DFT results

Calculations on the gas-phase reaction Rh(C5Me5)(CO)2 → Rh(C5Me5)(CO) + CO with PBE0-D3(BJ) (remark: not checked against measurements; a ground state's spin is unsure) yield a bond dissociation enthalpy at 298 K of 236.2 kJ/mol and a reaction entropy at 298 K and 1 bar of 159 J/(mol K).
With r2SCAN-D4//ωB97X-D3(BJ), we obtain for gaseous Si(OtBu)3 (name: tris(tert-butoxo)silicon) (remark: not checked against measurements) a vertical ionization energy of 6.82 eV, an adiabatic ionization energy of 5.44 eV, a vertical electron affinity of 0.11 eV, an adiabatic electron affinity of 1.08 eV and an anion vertical detachment energy of 1.90 eV.
With HSE06//r2SCAN+rVV10, we obtain for the removal of one surface atom as HfF4(g) on rearranged form of bare monoclinic HfO2(001), after replacing 2.8 O per nm² by 2 F each (1.05 nm² cell) (remark: not checked against measurements; an upper bound) a removal energy (at the easiest site found, with any ligands taken from the surface) of 5.67 eV.
With harmonic transition-state theory on RPBE//rev-vdW-DF2, we obtain for the reaction NH3* → NH2* + H* on Ru(0001) precovered with 2.0 tmm per nm² (1.02 nm² cell, tmm: trimethylenemethane) a log10 of the forward rate constant in s⁻¹ (200 °C) of 0.7, a log10 of the forward rate constant in s⁻¹ (300 °C) of 2.8, a log10 of the forward rate constant in s⁻¹ (400 °C) of 4.2 and a log10 of the backward rate constant in s⁻¹ (300 °C, per site at unit coverages) of 0.9.
Calculations on Al–Br scission in adsorbed Al(CH3CH(CH2)CH3)2Br yielding surface-bound Al(CH3CH(CH2)CH3)2 and Br fragments on Al/Sc-terminated Al3Sc(111) with rev-vdW-DF2 (remark: this method puts whole depositions too far uphill) yield a reaction energy (each species adsorbed separately) of -0.17 eV.
With LAK on r2SCAN geometries, we obtain for the O atom (of those within 4 Å) whose 1s level changes most at an O vacancy holding one H (charge -1; with two electrons trapped on metals) in amorphous In-Zn oxide (In:Zn = 1:1) (remark: such values missed their lab check; a learned potential made the glass; most sites may ionize in a larger cell; some sites aren't minima in HSE06; most sites are probably less stable than at charge +1) a size of the quadrupole coupling C_Q of ¹⁷O (mean over 5 sites) of 2.81 MHz, a size of the quadrupole coupling C_Q of ¹⁷O (lowest of 5 sites) of 2.40 MHz, a size of the quadrupole coupling C_Q of ¹⁷O (highest of 5 sites) of 3.16 MHz and a scatter (1σ) of the size of the quadrupole coupling C_Q of ¹⁷O (over 5 sites) of 0.33 MHz.
Calculations on electron ionization of gaseous Si(SH)2 with neutral loss of Si(SH) to leave SH⁺ and 2 free electrons with PBE0-D3(BJ)//ωB97X-D3(BJ) (remark: not checked against measurements) yield a thermochemical threshold energy at 0 K of 13.88 eV.
With r2SCAN on r2SCAN+rVV10 geometries, we obtain for a Cl atom (bonded to Si) of intact adsorbed SiCl4 on bare (0001) face of beta-Si3N4 (coverage 0.67 per nm²) (remark: the surface is metastable, as it has a lower form; at best metastable, as a reacted form is lower; less sure, as electrons probably drifted into a level that the hole pulls down) a Bader charge of Cl (with the core hole, counting its charge) of 0.02 e and an adsorbate's gain of Bader electrons with the core hole (which overstates the charge transfer) of 0.31.
With B2GP-PLYP-D3(BJ)//ωB97X-D3(BJ), we obtain for the gas-phase DI channel e⁻ + NHCl → 2e⁻ + NH⁺ + Cl (remark: not checked against measurements; a ground state's spin is unsure) a thermochemical threshold energy at 0 K of 16.04 eV.
With PBEsol on rescaled r2SCAN geometries, we obtain for N trapped at a vacancy of Al in TiAl [P4/mmm] (remark: not checked against measurements; run without spin, though r2SCAN would give the crystal moments) a log10 of the vacancies per host atom needed to trap half of the N (100 °C) of -9.3, a log10 of the vacancies per host atom needed to trap half of the N (400 °C) of -5.4 and a log10 of the vacancies per host atom needed to trap half of the N (800 °C) of -3.6.
With LAK, we obtain for Nb2AlC MAX phase [P63/mmc] (remark: not checked against measurements) a product ρλ of resistivity and mean free path (constant mean free path, along a) of 10.0 ×10⁻¹⁶ Ω m², a product ρλ of resistivity and mean free path (constant mean free path, along c) of 43.6 ×10⁻¹⁶ Ω m² and a product ρλ of resistivity and mean free path (constant mean free path, averaged over directions) of 13.5 ×10⁻¹⁶ Ω m².
With DFT-r2SCAN, we obtain for intermetallic Pd2Al3 [P-3m1, no. 164] (D513 structure, in tension along [0001], other stresses relaxed) a volume change (at 1% tensile strain) of 0.5 %, a volume change (at 2.5% tensile strain) of 1.2 %, a volume change (at 5% tensile strain) of 2.4 %, a volume change (at 7.5% tensile strain) of 3.4 %, a volume change (at 10% tensile strain) of 4.4 % and a volume change (at 12.5% tensile strain) of 5.2 %.
Calculations on the reaction Mo((CH3)3CN)2(N(CH3)2)2* → Mo((CH3)3CN)2(N(CH3)2)* + N(CH3)2* on Mo(110) precovered with 9.1 O per nm² (1.75 nm² cell) with optB88-vdW//rev-vdW-DF2 (remark: the same calculation in rev-vdW-DF2 missed its lab check on clean surfaces' barriers; the saddle has no imaginary mode on a rigid slab) yield an energy of the transition state relative to the gas-phase reactant of -2.81 eV and an energy of the transition state less that on the clean surface, both relative to the gas of 1.20 eV.
Calculations on the reaction O-H* + Hf(NMe2)4 → O-Hf(NMe2)3* + HNMe2 (Hf(NMe2)4 = tetrakis(dimethylamido)hafnium) at a full inhibitor layer of butylphosphonic acid (bound by BuPO3H2 + OH* → PC4H10O3* + H2O; 5.4 per nm²), less one molecule per cell, on a-Al2O3 with a surface OH coverage of 7.2 per nm² (1.11 nm² cell, gas at 10 Pa) with transition-state theory on ωB97M-V//r2SCAN+rVV10 (remark: not checked against measurements; from a constrained structure, not a true saddle; one patch of a glass that a learned potential made; the final products' energy is unknown; the reference layer relaxed to a lower form; the slab has a lower form; with estimated vibrations) yield a log10 of the net rate per site in s⁻¹, ignoring competing reactions (150 °C) of -57.7, a log10 of the net rate per site in s⁻¹, ignoring competing reactions (250 °C) of -47.7 and a log10 of the net rate per site in s⁻¹, ignoring competing reactions (350 °C) of -40.9.
With HSE06 on r2SCAN+rVV10 geometries, we obtain for wurtzite-structure GaN with an overall cation-site Sc fraction of 25% and the dopants filling adjacent cation layers along c in turn (stress-free, Ga36Sc12N48 cell, uniform polarization reversal through the layered hexagonal structure) (remark: not checked against measurements) a switching barrier of 319.2 meV per formula unit.
Calculations on Re substituting for Si in low quartz (silica) (net spin 4 μB at charge -1 and 3 μB at charge -2, in a metastable form at charge -1) with HISS (remark: the carrier changes its orbital on the way; one vibration describes it poorly; such barriers missed their lab check, and real ones can be far lower) yield a Marcus capture barrier (electron capture at charge -1) of 0.11 eV and a Marcus capture barrier (hole capture at charge -2) of 1.36 eV.
With rev-vdW-DF2//r2SCAN+rVV10, we obtain for the etch step *Ga + *OH + HCl(g) → *Ga-Cl + H2O(g) (HCl turning OH into H2O) on GaN(0001) with 75% of the surface Ga atoms terminated by OH and 25% by H2O (1.05 nm² cell) (remark: not checked against measurements; other bonds change too; the polar slab has an unscreened field; the surface is metastable, as it has a lower form) a reaction energy (from the separated reactants to the separated products) of -0.21 eV and a reaction energy (from the separated reactants to the adsorbed products, before desorption) of -0.58 eV.
Calculations on one Nb atom on free-standing pristine monolayer 1H-MoTe2 with r2SCAN+rVV10 (remark: not checked against measurements; the top is a crossing of two electronic states; a trap on the path costs more to leave; assumes that the spin changes freely) yield a barrier to pass through the sheet from where it lands of 0.78 eV.
Calculations on an isolated pair of neutral C and Sb atoms (lowest electronic state found, classical scattering by the repulsive part of the potential, Sb striking C at rest, by laboratory energy) with scalar-relativistic r2SCAN (remark: not checked against measurements) yield a nuclear stopping cross section (at 1114 eV) of 522 eV Å², a nuclear stopping cross section (at 3341 eV) of 886 eV Å², a nuclear stopping cross section (at 11137 eV) of 1410 eV Å² and a nuclear stopping cross section (at 33412 eV) of 1830 eV Å².
With PW6B95-D3(BJ)//ωB97X-D3(BJ), we obtain for the gas-phase protolysis NbBr5 + N2H4 → Nb(NH2NH)Br4 + HBr (remark: the same calculation in ωB97M-V missed its lab check on activation energies) a transition-state enthalpy at 298 K (relative to the separated reactants, singlet path, step 1 of 2) of -37.0 kJ/mol.
With r2SCAN+rVV10 with PBEsol's Born charges and ε∞, we obtain for rutile TiO2–SiO2 with (100) superlattice ordering (1 and 3 cation planes in turn, stress-free, space group P2/m, the ideal rutile cell's axes, single domain at 0 K and fixed strain) (remark: this method missed its lab check; undoped rutile TiO2 comes out much too soft) a permittivity between fields of ±1 MV/cm (normal to the layers) of 15.8, a polarization induced by 1 MV/cm (normal to the layers) of 1.31 μC/cm² and an energy density stored at 1 MV/cm (normal to the layers) of 0.65 J/cm³.
Calculations on SiMe3(NEt2) adsorbed on Si(100)-(2×1), with one Cl on each dimer atom (coverage 0.85 per nm², intact) with r2SCAN+rVV10 (remark: the gap nearly closes, so it's sensitive to the cell and method) yield a shortest nonbonded distance from adsorbate H to surface Cl of 2.92 Å.
Calculations on the reaction AlH(N(CH3)2)* → Al(N(CH3)2)* + H* on Al-terminated Al3Ta(110) with rev-vdW-DF2 (remark: this method missed its lab check; the top lies below the separated reactants or products) yield an activation barrier from the adsorbed reactant of 0.74 eV.
With DD-RSH-CAM + a hydrogenic model with r2SCAN's band mass, we obtain for interstitial Zn in hexagonal indium nitride (remark: an unsure finite-size correction; a lower state may be missing; this method missed its lab check) a transition level above valence band (+2/+1) of 0.66 eV, a transition level below conduction band (+2/+1) of 0.02 eV, a transition level above valence band (+1/0) of 0.68 eV and a transition level below conduction band (+1/0) of 0.00 eV.